## intermetallic Mo₃NiPt₂(130) in Cmmm, #65
DFT-r2SCAN results
surface energy: 2.7 J/m²

## In31Bi29O in Cm, (001) surface
r2SCAN+rVV10 results
surface energy: 0.3 J/m²

## KHg₄Ga₅S₁₂ (potassium mercury gallium sulfide) in P1, #1, (101) facet
DFT-r2SCAN results
surface energy: 0.4 J/m²

## AuScW₂N₄ (gold scandium tungsten nitride) in R-3m, #166, (10-11) facet
DFT-r2SCAN results
surface energy: 2.0 J/m²

## TiP-type ZrAs in P63/mmc, (10-11) surface
DFT-r2SCAN results
surface energy: 1.4 J/m²

## SnGe2O6 in P42/mnm, (201) surface
r2SCAN+rVV10 results
surface energy: 1.3 J/m²

## Cs3Ir2Ge2 in I4/mmm, (001) surface
r2SCAN+rVV10 results
surface energy: 0.1 J/m²

## Ca₃GaO (calcium gallium oxide) in Pm-3m, #221, (210) facet
DFT-PBEsol results
surface energy: 0.9 J/m²

## intermetallic MoGa₂(301) in Fddd, #70
DFT-r2SCAN results
surface energy: 1.6 J/m²

## CsAlTaSi2N5 in Cm, (001) surface
DFT-r2SCAN results
surface energy: 0.1 J/m²

## TiVB3 in Cmcm, (010) surface
DFT-r2SCAN results
surface energy: 4.0 J/m²

## CsAgTe (cesium silver telluride) in Pmma, #51, (210) facet
DFT-r2SCAN results
surface energy: 0.2 J/m²